compound & symmetry & system & theory & remark & result \\
\hline
tetragonal YbRu$_{2}$Ge$_{2}$ & I4/mmm & - & LAK & - & electronic density of states near the Fermi level (within about 0.4 eV) 0.451 states/eV per atom \\
tetragonal Zr$_{3}$RuRh$_{2}$ & P4/mmm & - & DFT-PBEsol & - & electronic density of states near the Fermi level (within about 0.4 eV) 0.791 states/eV per atom \\
tetragonal Fe$_{2}$GaAl & P4/mmm & neutral Al-on-Fe antisite defect (Al$_\text{Fe}$), supercell size: 32 atoms & DFT-PBEsol & - & electronic density of states near the Fermi level (within about 0.4 eV) 0.982 states/eV per atom; spin polarisation near the Fermi level -47.55 %; total magnetic moment per cell 7.799 μB; largest single-site spin moment (m$_{max}$) 1.094 μB \\
tetragonal PtNi$_{3}$Al$_{4}$ & I4/mmm & In incorporated on the Al sublattice (In$_\text{Al}$), substituted fraction x = 1/16 & DFT-PBEsol & - & electronic density of states near the Fermi level (within about 0.4 eV) 0.441 states/eV per atom \\
D019 Mn$_{3}$Ga & P6$_{3}$/mmc & W incorporated on the Ga sublattice (W$_\text{Ga}$), substituted fraction x = 1/6 & rMS-RPBEl & not the ground state; doubtful & electronic density of states near the Fermi level (within about 0.4 eV) 0.806 states/eV per atom; spin polarisation near the Fermi level -43.41 %; total magnetic moment per cell 60.04 μB; largest single-site spin moment (m$_{max}$) 3.433 μB \\
Pt3Ge2 & Cmcm & Re substituting for Pt (10-fold site), 16.7% Re & DFT-PBEsol & - & electronic density of states near the Fermi level (within about 0.4 eV) 0.486 states/eV per atom \\
Sr3Pt4Ga7 & P-1 & Fe substituting for Pt (5-fold site), 1 in 8 & DFT (r2SCAN) & - & electronic density of states near the Fermi level (within about 0.4 eV) 0.432 states/eV per atom; spin polarisation near the Fermi level -5.97 %; total magnetic moment per cell 2.605 μB; largest single-site spin moment (m$_{max}$) 2.815 μB \\
Pd8AuSn6 & R-3 & - & HSE12s & - & electronic density of states near the Fermi level (within about 0.4 eV) 0.320 states/eV per atom \\
trigonal IrGe$_{4}$ & P3$_{1}$21 & - & HSEsol & - & electronic density of states near the Fermi level (within about 0.4 eV) 0.162 states/eV per atom \\
RhAg7 & Fm-3m & Zn substituting for Ag (next to 12 Ag), 3.57% Zn & r²SCAN+SOC & - & electronic density of states near the Fermi level (within about 0.4 eV) 0.393 states/eV per atom \\
cubic CoGaSn & F$\bar{4}$3m & - & DFT (LDA) & - & electronic density of states near the Fermi level (within about 0.4 eV) 0.710 states/eV per atom \\
trigonal Pd$_{2}$Au$_{3}$In$_{3}$ & P31m & Cd incorporated on the Au sublattice (Cd$_\text{Au}$), substituted fraction x = 1/9 & rev-vdW-DF2 & doubtful & electronic density of states near the Fermi level (within about 0.4 eV) 0.265 states/eV per atom \\
cubic VIr$_{7}$ & Fm$\bar{3}$m & - & hybrid DFT (HSE06) & - & electronic density of states near the Fermi level (within about 0.4 eV) 0.610 states/eV per atom \\
orthorhombic Rh$_{4}$CuNi$_{3}$Al$_{4}$ & Amm2 & - & DFT (r2SCAN) & - & electronic density of states near the Fermi level (within about 0.4 eV) 0.609 states/eV per atom; mixing energy relative to RhCuAl and RhNiAl in the Fmmm structure 10.43 meV/atom \\
CuNiP & F-43m & Zn substituting for Ni, 1 in 8 & DFT-PBEsol & - & electronic density of states near the Fermi level (within about 0.4 eV) 0.554 states/eV per atom \\
HfPtPd2 & Cmcm & - & HSE12 & - & electronic density of states near the Fermi level (within about 0.4 eV) 0.187 states/eV per atom \\